Calculated properties

When the (101) facet of CoNiGe2 [Pmn21, No. 31] is calculated with PET-MAD (on structures that it relaxed, not DFT), the Ea(H2(g) dissociative adsorption, MLIP//MLIP) is 0.03 eV and the dissociation barrier of adsorbed H2 (MLIP, on MLIP-relaxed structures) is 0.12 eV.

When the (100) facet of Fe3AsP2 [P21/c, No. 14] is calculated with PET-MAD, on structures that it relaxed and DFT didn't (remark: on (100), nearest to Fe), the Ea(H2(g) dissociative adsorption, MLIP//MLIP) is 0.01 eV and the co-adsorption energy of neighbouring H2 fragments from a machine-learning interatomic potential at its own optimised geometries is 0.01 eV.